Task: estimate the r²SCAN+rVV10 result for Li<sub>4</sub>Al<sub>3</sub>GaO<sub>8</sub> (P1) (remark: doubtful: it includes the strain energy of another functional's geometry).
Answer: mixing energy relative to LiGaO<sub>2</sub> and LiAlO<sub>2</sub> in the Pna21 structure 1.920 meV per atom

Q: What does PBEsol give for Li<sub>2</sub>AlGaO<sub>4</sub> (Pc)?
A: The mixing energy relative to LiGaO<sub>2</sub> and LiAlO<sub>2</sub> in the Pna21 structure is 2.732 meV per atom.